HSE06+D3 run on monoclinic molybdenum(IV) oxide (P2_1/c, No. 14) finished: spin moment of Mo = 0.49 μB